Simulation summary

RbMgMnCl6 (C2), (100) surface, 6.5 Å film | r²SCAN+rVV10 | electron affinity 6.35 eV
dicalcium manganate(010) surface (Pbam, orthorhombic), 9.2-Å-thick slab | r²SCAN+rVV10 | electron affinity 2.85 eV
bismuth(III) telluride (R3m, rhombohedral), nanosheet, 2 monolayers | LDA (remark: doubtful) | electron affinity 4.74 eV; vs experimental value: Bi2Te3 (R-3m): electron affinity 5.2 eV
rubidium copper gold chloride Rb₂CuAuCl₆ (I4/mmm, tetragonal), (100) surface, 14.0-Å-thick slab | HSE06 | electron affinity 5.00 eV
barium ruthenium platinum oxide BaRuPtO₆ (P312, trigonal), (112̄0) surface, 5.3-Å-thick slab | r²SCAN | electron affinity 5.53 eV
Hf₃S₄SeTe (Cm, monoclinic), nanosheet, layer count 1 | vdW-DF3-opt2 (remark: doubtful) | electron affinity 5.15 eV
VSe₂H (R3m, rhombohedral), nanosheet, 5 monolayers | LDA (remark: doubtful) | electron affinity 4.62 eV
ZnPb₃STe₃(010) surface (Amm2, orthorhombic), 11.8-Å-thick slab | HSEsol | electron affinity 3.64 eV